We ran DFT-r2SCAN on Ta3NaLi2O9 [P-3m1] (remark: without LO-TO splitting) and found that its top optical phonon is 1009 cm⁻¹.
We ran MACE-MPA-0 (machine-learned potential) on ZnSiO3 [R-3c] and found that its lowest optical phonon at the zone centre (negative if imaginary) is 128.7 cm⁻¹.
When GaCuPtLa [R3m] is calculated with DFT-r2SCAN, the density of states within about 0.2 eV of the Fermi level is 0.543 states/eV per atom, the mean Fermi velocity is 5.347 10⁵ m/s, the Drude plasma energy (mean over directions) is 4.936 eV, the Drude plasma energy (in the basal plane) is 5.564 eV, the Drude plasma energy (along c) is 3.344 eV and the resistivity times mean free path, ρλ (mean over directions) is 13.65 10⁻¹⁶ Ω m².
We ran PET-OMAD-S+D3(BJ) (machine-learned potential) on ZnSiPSb [I212121] and found that its shear modulus (Hill average) is 34.67 GPa, its Young's modulus (Hill average) is 89.86 GPa, its highest zone-centre vibration of the computed cell is 442.3 cm⁻¹, its Poisson's ratio (Hill average) is 0.296, its longitudinal speed of sound in a polycrystal is 5.055 km/s and its transverse speed of sound in a polycrystal is 2.721 km/s.
When PtIr [Pm-3m] is calculated with PBEsol+SOC, the computed band gap is 0.00 eV.
We ran BEEF-vdW on NiGa2S4 [C2/m] and found that its volume is 20.7 Å³ per atom.
We ran DFT-HSE06 on Au2Mg2Cs2SeS3 [Cm] (remark: doubtful: it includes the strain energy of another functional's geometry) and found that its energy of mixing from CsMgAuS2 and CsMgAuSe2 in the Cmme structure is 1.256 meV/atom.
When Sr3Sc2O6 [I4/mmm] is calculated with DFT-HSE06, the density is 4.493 g/cm³, the mean distance to the nearest neighbour is 2.138 Å, the lattice constant a is 4.061 Å, the lattice constant c is 20.12 Å and the mean distance from the Sc site to its 5 nearest neighbours is 2.043 Å.
We ran DFT-r2SCAN on Al2GaSbP2 [Cm] and found that its energy of formation is -0.47 eV per atom.
We ran DFT-PBEsol on Al4Ru2Ti5Sc [I4mm] and found that its longitudinal speed of sound in a polycrystal is 6.062 km/s, its transverse speed of sound in a polycrystal is 2.922 km/s and its elastic Debye temperature is 391.8 K.
We ran DFT-HSE06 on Ni2CuMo [I4/mmm] and found that its volume is 11.8 Å³ per atom.
When PbZnAg2Te4 [I-42m] (1 GPa) is calculated with DFT-HSE06, the density of states within about 0.2 eV of the Fermi level is 0.082 states/eV per atom.